Compound & Symmetry & System & Theory & Remark & Result & observed \\
\hline
Ag2CdSnTe4 & I-4 & - & r2SCAN+rVV10 & - & atomic volume 33.4 Å3/atom & - \\
La$_4$N$_3$F & #166 & (01$\bar{1}$8) slab & r2SCAN meta-GGA & on (01−18), next to La and N & r²SCAN transition state energy for dissociative chemisorption of H$_2$ 0.14 eV; energy of dissociatively adsorbed H$_2$ with adjacent fragments, using the r²SCAN functional -0.32 eV & - \\
AgHg$_2$GaTe$_4$ & #121 & - & HSE06+D3 & - & atomic volume 31.3 Å3/atom & - \\
ZrCuGe & Pnma & (013) surface & r2SCAN meta-GGA & - & γ$_{surf}$ 1.79 J m-2 & - \\
Ti$_3$Co$_4$Ga & #123 & - & r2SCAN meta-GGA & - & atomic volume 12.8 Å3/atom & - \\
Ac2O3 & Ia-3 & - & r2SCAN meta-GGA & - & enthalpy of formation -3.60 eV per atom & - \\
MnPd$_4$ & #65 & - & r2SCAN meta-GGA & - & enthalpy of formation -0.30 eV per atom & - \\
Ti$_2$AlC MAX phase & - & (0001) slab & r2SCAN meta-GGA & - & ΔE$_{ads}$ of undissociated H$_2$O at the r²SCAN level -0.56 eV & - \\
CuMgInTe$_3$ & #8 & - & r2SCAN meta-GGA & - & calculated electronic band gap 0.82 eV & - \\
Fe4Zn5 & I4/mmm & (301) surface & r2SCAN meta-GGA & - & work function Φ 4.71 eV & - \\
In$_4$SnSe$_8$ & #160 & - & r2SCAN+rVV10 & - & bulk modulus B 48 GPa & - \\
HgZnS$_2$ & #122 & - & r2SCAN meta-GGA & - & net magnetization 0.00 Bohr magnetons per atom & - \\
wurtzite ZnTe & P63mc & - & r2SCAN+rVV10 & - & crystal density 5.68 g cm⁻³; E$_{compound}$ − E$_{competing}$ phases 6 meV per atom; cohesive energy 2.60 eV per atom & ZnTe (F-43m): cohesive energy 2.25 eV per atom (298 K); ZnTe (zincblende, F-43m): density 5.636 g/cm³ \\
alpha-tetraphosphorus pentasulfide & - & - & r2SCAN meta-GGA & - & bulk modulus B 6 GPa & - \\
wurtzite zinc sulfide & #186 & - & r2SCAN meta-GGA & - & calculated direct gap E$_g$^dir 2.78 eV & band gap 3.91 eV (2H, 2 K, gap at Gamma) \\
WMo$_3$Se$_8$ & #187 & - & r2SCAN+rVV10 & - & enthalpy of formation -0.72 eV per atom & - \\